DFT-HSE06 predicts that Ge₃S₂Se₂Te₂ in P3m1, trigonal (remark: doubtful: it includes the strain energy of another functional's geometry) has a formation energy of -0.01 eV per atom. DFT-r2SCAN predicts that RhCe₂ in R3̄m, rhombohedral has a formation energy of -0.44 eV per atom. r²SCAN+D3(BJ) predicts that SnGe₂As₃ in Cm, monoclinic has a formation energy of -0.05 eV per atom. optB86b-vdW predicts that CdZnAgTi in P4mm, tetragonal has a formation energy of -0.09 eV per atom.